Simulation summary

compound & symmetry & system & theory & atomic volume [Å³ per atom] \\
\hline
HfFeSe & F-43m & +2.4% uniaxial strain along [111] & PET-OMAD-S (machine-learned potential) & 16 \\